Computed values

Task: estimate the r2SCAN result for TlHo5Te4 (space group I4/m) (remark: 4f moments left out).
Answer: magnetic moment 0.00 μB per atom